DFT-r2SCAN predicts that the (110) facet of V3AsN (Cmcm, orthorhombic) (d_slab = 5.9 Å) has a surface energy γ of 1.91 J m⁻².
DFT-r2SCAN gives a neutral Te vacancy in Cu4TeSe5 (Pmmn) (40-atom cell) an electronic DOS in a window of about ±0.4 eV centered on the Fermi energy of 0.524 states/eV per atom.
HISS gives the (100) facet of BaCoO3 (barium cobaltite) (Cmcm, orthorhombic) (d_slab = 8.5 Å) an ionization potential of 6.99 eV.
DFT-HSE06 gives AgCu3Sc4O8 (R-3m, rhombohedral) an energy of mixing ΔE_mix (reference states: ScCuO2 and ScAgO2, both in space group R-3m) of 11.89 meV per atom.
HISS gives Tl3AlAu4Ti4 (P-43m, cubic) a CBM effective mass of 0.67 m₀.
DFT-PBEsol predicts that MnBiSe3 (P2_1/m, monoclinic) has a lowest optical-branch frequency at the BZ center (negative for an imaginary mode) of 24.80 cm^-1.
PET-OMat-S (machine-learned potential) predicts that ZnIn2Se2S2 (Cmm2) has a G_Hill of 20.12 GPa, a polycrystalline Young's modulus (Hill) of 51.15 GPa, a highest zone-center phonon frequency of the computed cell of 294.8 cm^-1, an energy of mixing ΔE_mix (reference states: ZnIn2Se4 and ZnIn2S4, both in space group P-42m) of 2.122 meV per atom, a Voigt-Reuss-Hill Poisson ratio ν_VRH of 0.271 and a polycrystalline longitudinal sound velocity of 3.722 km/s.
DFT-HSE06 predicts that nickel at the lithium position (NiLi) in a sheet of LiH2N (8.33% Ni-doped) has a vertical distance between the top and bottom atoms of 4.255 angstrom, an average distance from the dopant site to its 10 nearest neighbors of 2.514 angstrom and a ΔA_atom/A_atom of 0.998 %.
MS-B86bl gives the (100) facet of ScSrAs (P4/nmm, tetragonal) (d_slab = 6.4 Å) an electronic DOS in a window of about ±0.2 eV centered on the Fermi energy of 0.741 states/eV per atom.
DFT-PBEsol gives neutral antisite indium on the phosphorus sublattice (InP) (next to 1 Al and 3 In) in Al3InP3As (R3m, rhombohedral) (relative to the pure elements, supercell of 32 atoms) (remark: doubtful) a defect formation enthalpy ΔHf of 2.69 eV.
DFT-PBEsol gives the (10-10) facet of Sn2Al3PtCa3 (P-62m, hexagonal) (d_slab = 6.3 Å) (remark: doubtful) an electronic DOS in a window of about ±0.2 eV centered on the Fermi energy of 0.800 states/eV per atom.
PBEsol+D3(BJ) gives a neutral indium vacancy (VIn) (4-fold site) in Ba2In2O5 (barium indate) (Pmm2, orthorhombic) (simulation box of 36 atoms) (remark: doubtful) a total magnetic moment per cell of 2.982 Bohr magnetons.
DFT-r2SCAN predicts that the (101) surface of ScV2Ga4 (I4/mmm) (16.0 Å film) has a nearest-neighbor distance averaged over all atoms of 2.573 angstrom, a slab thickness between the outermost nuclei of 14.59 angstrom and a minimum distance between any two atoms of 2.414 angstrom.
HSE12s predicts that NbSc9Ge6 (P1, triclinic) (intermediate pair) (remark: doubtful: the average over energy may be far from the value at the Fermi level itself, and can even change the other way) has an electronic DOS in a window of about ±0.4 eV centered on the Fermi energy of 0.463 states/eV per atom.
DFT (LDA) predicts that a neutral sulfur vacancy (VS) (site 2 of 4) in Zn5CdS4Te2 (P3m1, trigonal) (relative to the pure elements, supercell of 36 atoms) (remark: doubtful: it includes the strain energy of another functional's geometry) has a defect formation enthalpy ΔHf of 4.17 eV.
HSE03 predicts that Au2Ca2Ba (I4/mmm, tetragonal) has an electronic DOS in a window of about ±0.4 eV centered on the Fermi energy of 0.612 states/eV per atom.